r2SCAN+D3(BJ) predicts that MnF6 [R-3, no. 148] has a lattice parameter a of 4.718 Å, a cell parameter along the c axis of 13.02 Å, a ρ_calc of 3.352 g/cm³ and a mean nearest-neighbour distance of 1.726 Å. HSE06+D3 gives Sb4SSe3Te2 [R3m] (-1% biaxial strain in the (0001) plane) a lattice parameter a of 4.026 Å, a cell parameter along the c axis of 59.72 Å, a ρ_calc of 6.009 g/cm³, a mean nearest-neighbour distance of 2.837 Å, a minimum first-shell distance around Se of 2.775 Å and a longest Se–neighbour distance in the first coordination sphere of 2.982 Å.